Simulation summary

GFN1-xTB (tight binding) predicts that AlGa5P2As4 (C2/m) (remark: doubtful: the cell and its end members may not have kept one structure) has an energy of mixing from Al3PAs2 and Ga3PAs2 in the Immm structure of -22.01 meV/atom.